PBEsol (partly with r2SCAN force constants) + T-matrix and Boltzmann transport run on 4H-silicon carbide, Li substituting for Si, 1×10²⁰ cm⁻³ neutral defects on silicon k sites in 4H, 3 unpaired spins each (remark: the same calculation in r2SCAN missed its lab check; leaves out scattering by the defect's spin or reorientation; the change in the bonds probably reaches beyond the atoms calculated; from a small supercell, whose images affect the defect strongly) finished: 300 K lattice thermal conductivity k_⊥c = 186 W/(m K), lattice thermal conductivity along the c axis at room temperature = 164 W/(m K)
PBEsol (partly with r2SCAN force constants) + T-matrix and Boltzmann transport run on alpha-Al2O3 (space group R-3c), Ni on Al's site, charge -1, 2 unpaired electrons, no free-carrier scattering, 1e20 defects/cm³, averaged over directions (remark: the same calculation in r2SCAN missed its lab check on dopants that give free carriers; leaves out scattering by the defect's spin or reorientation) finished: phonon thermal conductivity at room temperature with the defect's mass mismatch but unchanged force constants = 33.3 W/(m K)
HSE06 (partly with r2SCAN force constants) + T-matrix and Boltzmann transport run on wurtzite AlN (space group P63mc), Be on Al's site, charge -1, no free-carrier scattering, 1e20 defects/cm³, averaged over directions (remark: the same calculation in r2SCAN missed its lab check on dopants that give free carriers) finished: phonon thermal conductivity at room temperature with the defect's mass mismatch but unchanged force constants = 288 W/(m K)
HSE06 (partly with r2SCAN force constants) + T-matrix and Boltzmann transport run on gallium nitride, Ba substituting for Ga, charge state -1, free-carrier scattering neglected, directionally averaged (remark: the same calculation in r2SCAN missed its lab check on dopants that give free carriers; the defect's scattering is probably a little low; rough, as it's largely extrapolated to long waves; from a small supercell, whose images affect the defect strongly) finished: κ_L at room temperature with 1 × 10²¹ defects/cm³ = 25.4 W/(m K)
r2SCAN + T-matrix and Boltzmann transport run on monoclinic hafnium oxide (space group P2₁/c), Li substituting for Hf, defects of charge -3 at 1×10²⁰ cm⁻³, no scattering by free electrons or holes, mean over crystal directions (remark: this method missed its lab check on dopants that give free carriers; the defect's scattering is probably a little low; the host's anharmonic force constants fit less well than usual; rough, as an atom is too loosely held to be harmonic) finished: lattice thermal conductivity at room temperature with defect scattering from force-constant changes only = 8.25 W/(m K)
r2SCAN + T-matrix and Boltzmann transport run on α-Ga2O3 (space group R-3c), N on O's site, charge -1, no free-carrier scattering, 1e20 defects/cm³, averaged over directions (remark: this method missed its lab check on dopants that give free carriers; the defect's scattering is probably a little low) finished: lattice thermal conductivity at room temperature with a boundary scattering length of 20 nm = 5.84 W/(m K), lattice thermal conductivity at room temperature with a boundary scattering length of 100 nm = 9.07 W/(m K), lattice thermal conductivity at room temperature with a boundary scattering length of 1000 nm = 13.4 W/(m K)
PBEsol (partly with r2SCAN force constants) + T-matrix and Boltzmann transport run on rhombohedral indium gallium zinc oxide (space group R3m), vacant O lattice site, ordered structure, O site coordinated by 1 Ga and 3 In, neutral charge state, defect concentration 1×10²⁰ cm⁻³ (remark: the same calculation in r2SCAN missed its lab check; the real, disordered material conducts heat much less well; a lower structure may have been missed; this charge state may not be the stable one) finished: 300 K lattice thermal conductivity k_⊥c = 17.4 W/(m K), lattice thermal conductivity along the c axis at room temperature = 13.4 W/(m K)
r2SCAN + T-matrix and Boltzmann transport run on diamond-cubic Ge (space group Fd-3m), B on Ge's site, charge -1, no free-carrier scattering, 1e20 defects/cm³ (remark: this method missed its lab check on dopants that give free carriers) finished: lattice thermal conductivity at room temperature with a boundary scattering length of 20 nm = 7.15 W/(m K), lattice thermal conductivity at room temperature with a boundary scattering length of 100 nm = 14.7 W/(m K), lattice thermal conductivity at room temperature with a boundary scattering length of 1000 nm = 27.2 W/(m K)
HSE06 (partly with r2SCAN force constants) + T-matrix and Boltzmann transport run on C (space group Fd-3m), interstitial Zn, neutral (remark: the same calculation in r2SCAN missed its lab check; rough, as it's largely extrapolated to long waves; from a small supercell, whose images affect the defect strongly) finished: κ_L at room temperature with 1 × 10²¹ defects/cm³ = 143 W/(m K)
HSE06 (partly with r2SCAN force constants) + T-matrix and Boltzmann transport run on bixbyite In2O3 (space group Ia-3), Pd on In's site, S6-symmetric In site, charge +1, no free-carrier scattering (remark: the same calculation in r2SCAN missed its lab check on dopants that give free carriers; the defect's scattering is probably a little low) finished: lattice thermal conductivity at room temperature for a defect concentration of 1 × 10¹⁷ cm⁻³ = 12.8 W/(m K), κ_L at room temperature with 1 × 10¹⁸ defects/cm³ = 12.7 W/(m K), phonon contribution to the thermal conductivity at room temperature with 1 × 10¹⁹ defects per cm³ = 12.7 W/(m K), lattice thermal conductivity κ_L (300 K, 1e20 defects/cm³) = 12.2 W/(m K), κ_L at room temperature with 1 × 10²¹ defects/cm³ = 9.46 W/(m K)